DFT results

compound & symmetry & case & theory & remark & PAW-sphere p spin population of the atom [electrons] \\
\hline
α-Al2O3 & R-3c & C on O's site next to Si on Al's site, charge +1, spin 1, about C1 symmetry, nucleus: O with 4 Al at 1.86 to 1.99 Å, 2.68 Å from the atom with the most spin & HSE06 & - & 0.030 \\
monoclinic HfO2 & - & C on the O site neighboring In on the Hf site (C_O–In_Hf), charge 0, spin 1/2, on the O site with 3 Hf at a mean 2.08 Å, about C1 symmetry, nucleus: O with 4 Hf at 2.12 to 2.26 Å, 2.64 Å from the atom with the most spin & HSE06 & - & 0.014 \\
monoclinic ZrO2 & P21/c, #14 & La on the Zr site neighboring Si on the Zr site (La_Zr–Si_Zr), charge 0, spin 1/2, about C1 symmetry, nucleus: O with 3 Zr at 2.03 to 2.14 Å, 2.66 Å from the atom with the most spin & HSE06 & a lower, rearranged state exists & 0.032 \\
AlN & - & Li on the Al site neighboring S on the N site (Li_Al–S_N), charge 0, spin 1/2, about Cs symmetry, nucleus: N with 4 Al at 1.89 to 1.90 Å, 2.87 Å from the atom with the most spin, mean of 2 alike & HSE06 & - & 0.036 \\